BiSc₃S₆ (space group No. 11), conduction-band electrons
functional: HSE06 + SOC
Seebeck coefficient at 900 K (doping 1e+18 per cm³): -676 μV/K
Seebeck coefficient at 900 K (doping 1e+19 per cm³): -478 μV/K
Seebeck coefficient at 900 K (doping 1e+20 per cm³): -281 μV/K
Seebeck coefficient at 900 K (doping 1e+21 per cm³): -98 μV/K

Ba₃MgIr₂O₉ (space group No. 164), T/K = 300
functional: DFT-r2SCAN
frequency below which heat is carried (50%): 65 cm-1
frequency below which heat is carried (90%): 144 cm-1

Hg2SnSiP4 (space group I-4)
functional: DFT-r2SCAN
mean phonon frequency (Hg): 61 cm-1
mean phonon frequency (Sn): 134 cm-1
mean phonon frequency (Si): 340 cm-1
mean phonon frequency (P): 291 cm-1

AgGaGeSe₄ (space group No. 82), T/K = 300
functional: r2SCAN+rVV10
lattice thermal conductivity: 2.4 W/(m K)
isotopically pure lattice thermal conductivity: 2.4 W/(m K)
lattice thermal conductivity in 100 nm grains: 1.4 W/(m K)
lattice thermal diffusivity: 1.5 mm²/s
isochoric heat capacity: 1.58 MJ/(m³ K)
heat capacity weighted anharmonic linewidth percent of frequency: 1.8

ScFe₄Al₈ (space group No. 139)
functional: DFT-r2SCAN
remark: without LO-TO splitting
highest zone-center phonon frequency: 414 cm-1

KBa₃NbO₆ (space group No. 167), T/K = 300
functional: DFT-r2SCAN
lattice thermal conductivity: 2.8 W/(m K)
isotopically pure lattice thermal conductivity: 2.8 W/(m K)
lattice thermal conductivity in 100 nm grains: 2.0 W/(m K)
lattice thermal diffusivity: 1.4 mm²/s
isochoric heat capacity: 2.05 MJ/(m³ K)
heat capacity weighted anharmonic linewidth percent of frequency: 2.8

platinum monoboride (space group No. 164)
functional: PBEsol + SOC
plasma energy: 2.6 eV
root mean square Fermi speed: 0.57 ×10⁶ m/s
coupling weighted logarithmic mean phonon energy: 13 meV
coupling weighted root mean square phonon energy: 36 meV
lambda times mean square phonon energy: 130 meV²
phonon energy below which half of lambda lies: 10 meV

yttrium scandate (space group No. 73)
functional: DFT-r2SCAN
highest polar longitudinal frequency: 679 cm-1

Cr₃Se₃S (space group No. 8), T/K = 300
functional: DFT-r2SCAN
cubic forces at classical thermal displacements percent of harmonic: 18
four phonon percent of heat carrying phonons scattering: 4
tunnelling percent of conductivity: 2

epsilon-hafnium dihydride (space group No. 139)
functional: HSE06 + SOC
undoped conductivity over relaxation time (a, 300 K): 270 ×10¹⁸ per Ω m s
undoped conductivity over relaxation time (a, 600 K): 270 ×10¹⁸ per Ω m s
undoped conductivity over relaxation time (a, 900 K): 280 ×10¹⁸ per Ω m s
undoped conductivity over relaxation time (c, 300 K): 290 ×10¹⁸ per Ω m s
undoped conductivity over relaxation time (c, 600 K): 290 ×10¹⁸ per Ω m s
undoped conductivity over relaxation time (c, 900 K): 300 ×10¹⁸ per Ω m s

Al2BiP (space group I-42d), at 600 K
functional: r2SCAN+rVV10
lattice thermal conductivity: 9.5 W/(m K)
isotopically pure lattice thermal conductivity: 9.5 W/(m K)
lattice thermal conductivity in 100 nm grains: 3.3 W/(m K)
lattice thermal diffusivity: 6.0 mm²/s
isochoric heat capacity: 1.58 MJ/(m³ K)
heat capacity weighted anharmonic linewidth percent of frequency: 1.4

ZrPtGe (space group No. 62)
functional: HSE06 + SOC
undoped Seebeck coefficient (a, 300 K): 20 μV/K
undoped Seebeck coefficient (a, 600 K): 42 μV/K
undoped Seebeck coefficient (a, 900 K): 46 μV/K
undoped Seebeck coefficient (b, 300 K): -35 μV/K
undoped Seebeck coefficient (b, 600 K): -45 μV/K
undoped Seebeck coefficient (b, 900 K): -44 μV/K

potassium hydrogen selenite (space group No. 2), conduction-band electrons
functional: r2SCAN + SOC
Seebeck coefficient at 300 K (doping 1e+18 per cm³): -620 μV/K
Seebeck coefficient at 300 K (doping 1e+19 per cm³): -423 μV/K
Seebeck coefficient at 300 K (doping 1e+20 per cm³): -230 μV/K
Seebeck coefficient at 300 K (doping 1e+21 per cm³): -76 μV/K

hexagonal WSi2 (space group P6222)
functional: DFT-r2SCAN
elastic constant (C11): 466 GPa
elastic constant (C12): 83.1 GPa
elastic constant (C13): 150 GPa
elastic constant (C33): 449 GPa
elastic constant (C44): 156 GPa

Al4SiC4 (space group P63mc)
functional: DFT-r2SCAN
remark: signs depend on the cell's orientation
ions' part of the Pockels coefficient (r33): 0.35 pm/V
ions' part of the Pockels coefficient (r13): 0.33 pm/V
ions' part of the Pockels coefficient (r51): 0.18 pm/V

CaAl₂Ge₂O₈ (space group No. 147)
functional: DFT-r2SCAN
rms displacement at 298 K (O, c): 0.093 Å
rms displacement at 298 K (O, perpendicular to c): 0.102 Å

Ru4RhAl5 (space group P4/mmm)
functional: DFT-r2SCAN
plasma energy: 6.6 eV
root mean square Fermi speed: 0.57 ×10⁶ m/s
states of both spins at Fermi level: 0.67 per eV per atom
electron phonon coupling lambda: 0.35
transport electron phonon coupling: 0.37
phonon energy below which half of the transport coupling lies: 20 meV

BaPtV₂O₈ (space group No. 147)
functional: DFT-r2SCAN
isochoric specific heat at 298 K: 0.388 J/(g K)

BaZnMnTe3 (space group Cmcm)
functional: r2SCAN+rVV10 and PBEsol+U
static dielectric constant: 18.3

BaSr₂O₃ (space group No. 164)
functional: DFT-r2SCAN
band gap's slope at 300 K: -0.39 meV/K
band gap's zero point shift: -357 meV
band gap's shift at 300 K: -399 meV
band gap's change from 0 to 300 K: -42 meV
mean electronic permittivity: 3.70

C₈H₂₀Br₂CoO₆ (space group No. 2)
functional: r2SCAN+rVV10
vibrational free energy (50 K): 221 meV/atom
vibrational free energy (100 K): 220 meV/atom
vibrational free energy (200 K): 213 meV/atom
vibrational free energy (298 K): 203 meV/atom
vibrational free energy (600 K): 154 meV/atom
vibrational free energy (1000 K): 54 meV/atom

MnV₄Se₈ (space group No. 216), T/K = 600
functional: DFT-r2SCAN
median free path (heat carriers): 66 nm
median speed (heat carriers): 2.3 km/s
median lifetime (heat carriers): 23 ps

ScGaO₃ (space group No. 15), T/K = 300
functional: DFT-r2SCAN
lattice thermal conductivity within one 100 nm grain (a): 6.2 W/(m K)
lattice thermal conductivity within one 100 nm grain (b): 7.2 W/(m K)
lattice thermal conductivity within one 100 nm grain (c): 10 W/(m K)

ordered Sr₀.₅Ca₁.₅CuO₃ (space group No. 8)
functional: r2SCAN and HSE06
highest polar longitudinal frequency: 705 cm-1

BaCaGeO₄ (space group No. 11), conduction-band electrons
functional: r2SCAN + SOC
Seebeck coefficient at 600 K (doping 1e+18 per cm³): -487 μV/K
Seebeck coefficient at 600 K (doping 1e+19 per cm³): -292 μV/K
Seebeck coefficient at 600 K (doping 1e+20 per cm³): -120 μV/K

ScCrTeO₆ (space group No. 163)
functional: r2SCAN+U
highest phonon frequency: 752 cm-1
mean phonon frequency: 413 cm-1
Debye temperature of the mean phonon frequency: 793 K
widest phonon gap: 45 cm-1
zero point energy: 76.9 meV/atom
isochoric specific heat at 298 K: 0.499 J/(g K)

garnet-type Sr₃Y₂Ge₃O₁₂
functional: DFT-r2SCAN
mean phonon frequency (Sr): 144 cm-1
mean phonon frequency (Y): 199 cm-1
mean phonon frequency (Ge): 295 cm-1
mean phonon frequency (O): 436 cm-1

Co(VO)₂(PO₄)₂·4H₂O (space group No. 2)
functional: r2SCAN+U and HSE06
static dielectric constant: 5.8

K₂TiHF₇ (space group No. 11), p-type transport
functional: r2SCAN + SOC
remark: The holes are so heavy that they may hop rather than move in bands, which the calculation assumes
Seebeck coefficient at 900 K (doping 1e+18 per cm³): 895 μV/K
Seebeck coefficient at 900 K (doping 1e+19 per cm³): 697 μV/K
Seebeck coefficient at 900 K (doping 1e+20 per cm³): 498 μV/K
Seebeck coefficient at 900 K (doping 1e+21 per cm³): 298 μV/K

Ba₂Ga₂SiO₇ (space group No. 4)
functional: DFT-r2SCAN
refractive indices for light polarised (at θ = 23° from z and φ = 180° from x): 1.757
refractive indices for light polarised (along b): 1.757
refractive indices for light polarised (at θ = 67° from z and φ = 0° from x): 1.762

TaRu7 (space group P-6m2)
functional: DFT-r2SCAN
mean on site force constant (Ta): 204 N/m
mean on site force constant (Ru): 207 N/m

calcium superoxide (space group No. 10)
functional: r2SCAN+rVV10
mean phonon frequency (Ca): 217 cm-1
mean phonon frequency (O): 357 cm-1